formula & case & theory & remark & result \\
\hline
a free-standing (-111) film of 6 cation layers cut from monoclinic (P21/c) ZrO2 & with 2 H2O taken up on each face, doped with 2 La for Zr and 1 O vacancy per 44 Å² cell, dopants in the outermost cation layer & LDA on r²SCAN+rVV10 geometries & not checked against measurements; includes a lasting rearrangement of the host & solution energy (hexagonal La$_2$O$_3$ consumed, monoclinic ZrO$_2$ formed) -0.312 eV per La \\
freestanding (01$\bar{1}$2)-oriented α-Al$_2$O$_3$ (corundum structure, R$\bar{3}$c) film 8 cation layers thick & La-doped, 1 La for Al per 97 Å² cell, dopants in the topmost cation plane, bare, 2 × 2 lateral supercell, indexing cell 4.8 × 4.8 × 13.0 Å & LDA on r²SCAN+rVV10 geometries & not checked against measurements & solution energy (taking up hexagonal La2O3 and giving off corundum) -0.599 eV per La; change in the vacuum level difference across the slab relative to the undoped slab (surface closer to the dopants minus surface farther away) -1.25 eV \\
vacuum-separated Hf$_{0.5}$Zr$_{0.5}$O$_2$ (001) slab containing 6 cation layers and constructed from the monoclinic structure (space group P21/c) & Hf and Zr in alternate planes, 2×1 cell, bare, doped with 1 La for Hf and 1 interstitial H per 53 Å² cell, dopants in the middle layers & one-shot HSE06 on r²SCAN+rVV10 orbitals and geometries & not checked against measurements & energy to dissolve hexagonal La$_2$O$_3$ along with H$_2$O in the host and precipitate monoclinic HfO$_2$ 0.502 eV per La \\
freestanding HfO$_2$ membrane with (101) faces and 6 cation layers, derived from the tetragonal P42/nmc polymorph & indexed on a 3.6 × 3.6 × 5.2 Å cell, with 2 H2O taken up on each face, doped with 1 La for Hf and 1 interstitial H per 45 Å² cell, dopants in the second cation layer at the face with the lower vacuum level before doping & LDA on r²SCAN+rVV10 geometries & not checked against measurements; the doped film is only metastable & energy to dissolve hexagonal La$_2$O$_3$ along with H$_2$O in the host and precipitate monoclinic HfO$_2$ 0.295 eV per La \\
unsupported (110) slab of rutile TiO$_2$ (space group P42/mnm) containing 6 cation layers & (2×1) slab cell, clean, 1 La-for-Ti and 1 F-for-O substitutions per 38 Å² surface unit cell, dopants at the slab centre & PBEsol on r²SCAN+rVV10 geometries & not checked against measurements & solution energy (taking up hexagonal La2O3 and HF and giving off rutile TiO2 and H2O) 1.015 eV per La; doping-induced change in vacuum-level offset (absolute value) 1.50 eV \\
a free-standing (110) film of 6 cation layers cut from rutile (P42/mnm) GeO2 & 2×1 cell, bare, doped with 2 La for Ge and 1 O vacancy per 36 Å² cell, dopants in the second cation layer & PBEsol on r²SCAN+rVV10 geometries & not checked against measurements & solution energy (taking up hexagonal La2O3 and giving off rutile GeO2) 0.516 eV per La; change in the vacuum level difference across the slab relative to the undoped slab (surface closer to the dopants minus surface farther away) -1.48 eV \\